Simulation summary

crystal & space group & functional & result \\
\hline
magnesium metagermanate ilmenite & - & DFT (r2SCAN) & hole polaron level above the VBM 2.16 eV; self-trapping energy E$_{ST}$ of a hole 0.814 eV \\
rubidium tetrathiophosphate & Pnma & r2SCAN+rVV10 & hole polaron level above the VBM 1.40 eV; self-trapping energy E$_{ST}$ of a hole 0.435 eV \\
calcium ferrite-type MgAl2O4 & Pnma & DFT (r2SCAN) & hole polaron level above the VBM 2.90 eV; self-trapping energy E$_{ST}$ of a hole 0.997 eV \\
thorium selenite & P2$_1$/c & DFT (r2SCAN) & hole polaron level above the VBM 1.91 eV; self-trapping energy E$_{ST}$ of a hole 0.705 eV \\
BaTi5O11 & P21/c & DFT (r2SCAN) & hole polaron level above the VBM 1.73 eV; self-trapping energy E$_{ST}$ of a hole 0.634 eV \\
orthorhombic Y$_2$TiO$_5$ & Pnma & DFT (r2SCAN) & hole polaron level above the VBM 1.92 eV; self-trapping energy E$_{ST}$ of a hole 0.648 eV \\
thallium(I) carbonate & C2/m & r2SCAN+rVV10 & hole polaron level above the VBM 1.51 eV; self-trapping energy E$_{ST}$ of a hole 0.51 eV \\
γ-tellurium dioxide & - & DFT (r2SCAN) & hole polaron level above the VBM 1.03 eV; self-trapping energy E$_{ST}$ of a hole 0.35 eV \\
barium pyrovanadate & P$\bar{1}$ & DFT (r2SCAN) & hole polaron level above the VBM 1.95 eV; self-trapping energy E$_{ST}$ of a hole 0.70 eV; depth of the self-trapped hole level on O 1.95 eV \\
CaGe2O5 & P-1 & DFT (r2SCAN) & hole polaron level above the VBM 2.08 eV; self-trapping energy E$_{ST}$ of a hole 0.87 eV \\
K2 O9 Si3 Ti1 & R3 & DFT (r2SCAN) & hole polaron level above the VBM 2.73 eV; self-trapping energy E$_{ST}$ of a hole 1.141 eV \\
smithsonite (zinc carbonate) & R$\bar{3}$c & r2SCAN+rVV10 & hole polaron level above the VBM 1.08 eV; self-trapping energy E$_{ST}$ of a hole 0.33 eV \\
Ba3 Mo4 O16 Sr1 & P1 & DFT (r2SCAN) & hole polaron level above the VBM 2.11 eV; self-trapping energy E$_{ST}$ of a hole 0.702 eV \\
sodium rhodanide & Pnma & DFT (r2SCAN) & hole polaron level above the VBM 1.70 eV; self-trapping energy E$_{ST}$ of a hole 0.51 eV \\
C6 F12 Te2 & P2$_1$/c & r2SCAN+rVV10 & hole polaron level above the VBM 0.30 eV; self-trapping energy E$_{ST}$ of a hole 0.109 eV \\
BaW2O6 & C2/m & DFT (r2SCAN) & hole polaron level above the VBM 1.51 eV; self-trapping energy E$_{ST}$ of a hole 0.70 eV \\
Al4 Mg1 Na6 O36 Si13 & C2 & DFT (r2SCAN) & hole polaron level above the VBM 2.68 eV; self-trapping energy E$_{ST}$ of a hole 1.194 eV \\
BaGe2O5 & Cmce & DFT (r2SCAN) & hole polaron level above the VBM 2.03 eV; self-trapping energy E$_{ST}$ of a hole 0.727 eV \\
calcium metasilicate & P2$_1$/c & DFT (r2SCAN) & hole polaron level above the VBM 2.67 eV; self-trapping energy E$_{ST}$ of a hole 1.032 eV \\
C5 N4 & R3c & r2SCAN+rVV10 & hole polaron level above the VBM 3.41 eV; self-trapping energy E$_{ST}$ of a hole 1.238 eV \\
Sc2(SeO3)3 & P63/m & DFT (r2SCAN) & hole polaron level above the VBM 2.14 eV; self-trapping energy E$_{ST}$ of a hole 0.823 eV \\
Ag2 Ba1 O2 & I4$_1$/amd & DFT (r2SCAN) & hole polaron level above the VBM 0.55 eV; self-trapping energy E$_{ST}$ of a hole 0.098 eV \\
moganite-type aluminium phosphate & P2/c & DFT (r2SCAN) & hole polaron level above the VBM 2.16 eV; self-trapping energy E$_{ST}$ of a hole 0.79 eV \\
NaOCN & R3m & DFT (r2SCAN) & hole polaron level above the VBM 2.23 eV; self-trapping energy E$_{ST}$ of a hole 0.682 eV \\